compound, space group, case, functional, remark, result, measured
trigonal BGaN₂(112̄0), P3m1, 8.6 Å thick film, GLLB-SC, -, theoretical lowest direct band-gap energy E_dir 4.023 eV, -
tetragonal Ga₃NiRh₂, P4/mmm, "point defect Zn_Ga (14-fold site), 1 out of 12", OFR2, -, D(E) averaged from about 0.4 eV below to about 0.4 eV above E_F 0.433 states/eV per atom, -
Ba2SrCaBi2, P-4m2, -, DFT (r2SCAN), -, bulk modulus B_0 25 GPa, -
hexagonal Al₃Ir₂NiY₃, P6̄2m, -, MACE-MPA-0 (machine-learned potential), -, softest optical mode frequency at q = 0 (negative if unstable) 69.19 cm^-1, -
monoclinic Pt₄S₄Se₃Te, Pm, "point defect Sb_S (site 3 of 4), 1 out of 8", DFT (LDA), -, D(E) averaged from about 0.4 eV below to about 0.4 eV above E_F 0.263 states/eV per atom, -
MgCdSSe, P3m1, "neutral Cd vacancy (site 1 of 3), 48-atom cell, from the pure elements", LAK, doubtful: it includes the strain energy of another functional's geometry, defect formation energy 4.01 eV, -
Sc3CoIn2, P4/mmm, "(110) surface, 4.5 Å film", r2SCAN+rVV10, -, D(E) averaged from about 0.2 eV below to about 0.2 eV above E_F 0.664 states/eV per atom; spin polarization around the Fermi energy -18.50 %; maximum site-projected spin moment 1.419 Bohr magnetons, -
cubic Ge₃Mn₅, Im3̄m, -, DFT (LDA), -, net magnetic moment μ 0.61 Bohr magnetons per atom, "Ge3Mn5 (Mn5Si3 type, P63/mcm): saturation moment per atom = 1.56 μB"